Task: estimate the one-shot HSE06 on r2SCAN+rVV10 orbitals and geometries result for an antipolar Pbca HfO<sub>2</sub> (010) slab in vacuum (6 cation layers) (reference cell for hkl: 10.0 × 5.2 × 5.0 Å, adsorbate loading per face: 5 H<sub>2</sub>O per 50 Å²) (remark: the same calculation in r2SCAN+rVV10 missed its lab check; the bare film is only metastable).
Answer: average adsorption energy E<sub>ads</sub> per H<sub>2</sub>O molecule, referenced to the clean slab (negative if favourable) -1.191 eV

Task: estimate the one-shot HSE06 on r2SCAN+rVV10 orbitals and geometries result for an antipolar Pbca ZrO<sub>2</sub> (100) slab in vacuum (6 cation layers) (reference cell for hkl: 10.1 × 5.3 × 5.1 Å, adsorbate loading per face: 4 H<sub>2</sub>O per 27 Å²) (remark: the same calculation in r2SCAN+rVV10 missed its lab check; the bare film is only metastable).
Answer: average adsorption energy E<sub>ads</sub> per H<sub>2</sub>O molecule, referenced to the clean slab (negative if favourable) -0.996 eV